DFT results

With r²SCAN, we obtain for NiRu [P4/mmm, tetragonal] (remark: without LO-TO splitting) a highest optical phonon frequency at Γ of 237 cm⁻¹.

Calculations on BeMgO2 [P3m1, trigonal] with SevenNet-0 (machine-learned potential) yield a V/N of 10 Å3/atom.

Calculations on V2CSi [R-3m, rhombohedral] (at the lattice parameters of Nb2CSi) with GGA-PBEsol yield a ⟨dNN⟩ of 2.278 angstrom and a mean distance d_avg of the 3 nearest atoms from the V site of 2.075 angstrom.

With GGA-PBE, we obtain for LiTiPd2 [Fm-3m] a density of states within about 0.2 eV of the Fermi energy of 0.851 states/eV per atom and an average band velocity magnitude at EF of 3.787 10⁵ m/s.